DFT results

NaSrI3 [P-6, hexagonal] | r2SCAN shifted to the HSE06 gap with spin–orbit coupling | static refractive index n(0): 1.83 | ε_inf: 3.35 | refractive index at 589 nm: 1.88 | optical birefringence (λ → ∞): 0.064 | birefringence (λ = 589 nm): 0.074 | Abbe number (νd): 23
La2AgZn3Ge4 [P-4m2] | r²SCAN | electric field gradient Vzz at La: 3.35 ×10²¹ V/m² | ηQ(La): 0.49 | La quadrupolar coupling magnitude: 16.7 MHz | highest ν_NQR(La): 3.48 MHz | electric field gradient Vzz at Ag: -3.90 ×10²¹ V/m² | ηQ(Ag): 0.00
CaGaF5 [C2/c, monoclinic] | HSE | theoretical lowest direct bandgap: 8.46 eV | theoretical E_gap with SO coupling: 8.46 eV
Mn3Sn(PO4)6 [P1] | r2SCAN+U | magnetization M: 0.00 μ_B/atom